First-principles data

DFT (r2SCAN) predicts that Ga₂AlAs₃ (P3m1) has a volume of 22.8 Å³/atom.